With DFT (LDA), we obtain for the (110) surface of Fe2Ir3Zn [P4/mmm] (7.6 Å film) a net moment of 0.76 μB per atom.